GW (G₀W₀@PBE) gives MgCdSSe in Pmm2 a calculated lowest direct bandgap of 2.788 eV.